{"compound": "Na4NpO5", "space_group": "I4/m", "method": "r²SCAN and HSE06", "strongest infrared line [cm-1]": 550, "strongest infrared line's intensity [km/mol]": 2392, "total infrared intensity [km/mol]": 5298, "highest polar longitudinal frequency [cm-1]": 692}
{"compound": "Pb3ZrTi2O9", "space_group": "Pmm2", "system": "holes", "method": "r²SCAN+SOC", "Seebeck coefficient at 600 K (doping 1e+18 per cm³) [μV/K]": 586, "Seebeck coefficient at 600 K (doping 1e+19 per cm³) [μV/K]": 389, "Seebeck coefficient at 600 K (doping 1e+20 per cm³) [μV/K]": 200, "Seebeck coefficient at 600 K (doping 1e+21 per cm³) [μV/K]": 60}
{"compound": "Ga3O3(AsO4)", "space_group": "R3m", "system": "temp. 300 K", "method": "r²SCAN", "frequency below which heat is carried in 100 nm grains (50%) [cm-1]": 81, "frequency below which heat is carried in 100 nm grains (90%) [cm-1]": 216}
{"compound": "LaBN2", "space_group": "P-1", "system": "electrons as charge carriers", "method": "r²SCAN+SOC", "Seebeck coefficient at 300 K (doping 1e+18 per cm³) [μV/K]": -592, "Seebeck coefficient at 300 K (doping 1e+19 per cm³) [μV/K]": -395, "Seebeck coefficient at 300 K (doping 1e+20 per cm³) [μV/K]": -205, "Seebeck coefficient at 300 K (doping 1e+21 per cm³) [μV/K]": -66}
{"compound": "K3TcO2(CN)4", "space_group": "P-1", "method": "r²SCAN", "highest polar longitudinal frequency [cm-1]": 2174}
{"compound": "AsS2", "space_group": "P21", "system": "electrons", "method": "r²SCAN+SOC", "Seebeck coefficient at 600 K (doping 1e+18 per cm³) [μV/K]": -591, "Seebeck coefficient at 600 K (doping 1e+19 per cm³) [μV/K]": -394, "Seebeck coefficient at 600 K (doping 1e+20 per cm³) [μV/K]": -210, "Seebeck coefficient at 600 K (doping 1e+21 per cm³) [μV/K]": -70}
{"compound": "Ba2LaUO6", "space_group": "I4/m", "method": "r²SCAN+U", "remark": "has imaginary modes; without LO-TO splitting", "highest zone-center phonon [cm⁻¹]": 720}
{"compound": "BaGd2NiO5", "space_group": "Immm", "method": "r²SCAN+U", "mean phonon frequency (Ba) [cm-1]": 90, "mean phonon frequency (Gd) [cm-1]": 145, "mean phonon frequency (Ni) [cm-1]": 226, "mean phonon frequency (O) [cm-1]": 362}
{"compound": "CaAgVO4", "space_group": "Pnma", "system": "electrons", "method": "r²SCAN+SOC", "highest power factor over relaxation time (300 K) [×10¹⁰ W/(m K² s)]": 8.4, "highest power factor over relaxation time (600 K) [×10¹⁰ W/(m K² s)]": 17, "highest power factor over relaxation time (900 K) [×10¹⁰ W/(m K² s)]": 21}
{"compound": "Bi3(Se2O5)(SeO3)3F", "space_group": "P21", "method": "r²SCAN", "remark": "without LO-TO splitting", "highest zone-center phonon [cm⁻¹]": 863}
{"compound": "Y2Ge2O7", "space_group": "P43212", "method": "r²SCAN", "highest phonon frequency [cm-1]": 896, "highest longitudinal phonon frequency at gamma [cm-1]": 896, "mean phonon frequency [cm-1]": 378, "Debye temperature of the mean phonon frequency [K]": 726, "widest phonon gap [cm-1]": 121, "zero point energy [meV/atom]": 70.4}
{"compound": "CuMgCoO4", "space_group": "Imma", "system": "temp. 300 K", "method": "r²SCAN+U", "lattice thermal conductivity [W/(m K)]": 41, "isotopically pure lattice thermal conductivity [W/(m K)]": 41, "lattice thermal conductivity in 100 nm grains [W/(m K)]": 17, "lattice thermal diffusivity [mm²/s]": 13, "isochoric heat capacity [MJ/(m³ K)]": 3.03, "heat capacity weighted anharmonic linewidth percent of frequency": 0.56}